First-principles data

Formula  Symmetry  Theory  Result
Co2 Si1 Zn1  #225  DFT (r2SCAN)  elastic constant C11 309 GPa; elastic constant C12 166 GPa; elastic constant C44 127 GPa
Mg1 Mo1 Zr2  #123  DFT (r2SCAN)  elastic constant C11 182 GPa; elastic constant C12 77.0 GPa; elastic constant C13 63.8 GPa; elastic constant C33 81.3 GPa; elastic constant C44 16.4 GPa; elastic constant C66 42.6 GPa
In1 Mg5 Pd4  #123  DFT (r2SCAN)  elastic constant C11 102 GPa; elastic constant C12 70.9 GPa; elastic constant C13 70.2 GPa; elastic constant C33 102 GPa; elastic constant C44 42.3 GPa; elastic constant C66 47.5 GPa
Ge1 N1 Sc4 Sn1  #63  DFT (r2SCAN)  elastic constant C11 191 GPa; elastic constant C12 54.2 GPa; elastic constant C13 44.2 GPa; elastic constant C22 175 GPa; elastic constant C23 55.3 GPa; elastic constant C33 190 GPa
Al11 Ca1 Fe1  #12  DFT (r2SCAN)  elastic constant C11 157 GPa; elastic constant C12 45.5 GPa; elastic constant C13 53.5 GPa; elastic constant C22 149 GPa; elastic constant C23 62.1 GPa; elastic constant C33 111 GPa
F8 K1 Zr2  #12  DFT (r2SCAN)  elastic constant C46 -11.9 GPa
Ba3Mn2O8  R-3m  r2SCAN+U  elastic constant C11 117 GPa; elastic constant C12 55.6 GPa; elastic constant C13 54.5 GPa; elastic constant C33 153 GPa; elastic constant C44 37.5 GPa; elastic constant C14 -6.8 GPa
C₁₃H₁₃ClN₄O  #2  r2SCAN+rVV10  elastic constant C11 27.6 GPa; elastic constant C12 8.5 GPa; elastic constant C13 7.0 GPa; elastic constant C22 28.4 GPa; elastic constant C23 10.4 GPa; elastic constant C33 15.5 GPa
Ga1 O1 Ti3  #63  DFT (r2SCAN)  elastic constant C11 223 GPa; elastic constant C12 144 GPa; elastic constant C13 140 GPa; elastic constant C22 236 GPa; elastic constant C23 98.2 GPa; elastic constant C33 277 GPa
Au2 Cu1 Sn1 Te4  #121  r2SCAN+rVV10  elastic constant C11 68.2 GPa; elastic constant C12 52.1 GPa; elastic constant C13 53.5 GPa; elastic constant C33 74.2 GPa; elastic constant C44 22.6 GPa; elastic constant C66 18.6 GPa
HfTaB3  Cmcm  DFT (r2SCAN)  elastic constant C11 485 GPa; elastic constant C12 146 GPa; elastic constant C13 158 GPa; elastic constant C22 613 GPa; elastic constant C23 96.2 GPa; elastic constant C33 596 GPa
B3 Cu2 Rh4  #38  DFT (r2SCAN)  elastic constant C11 450 GPa; elastic constant C12 161 GPa; elastic constant C13 171 GPa; elastic constant C22 395 GPa; elastic constant C23 182 GPa; elastic constant C33 296 GPa